DFT results

compound	space group	case	theory	mean separation of the defect's nitrogen atom from 3 neighbouring zinc atoms [Å]
wurtzite ZnO	P63mc	In on Zn's site next to N on O's site, charge 0, C3v symmetry	HSE06 at r2SCAN's lattice	1.930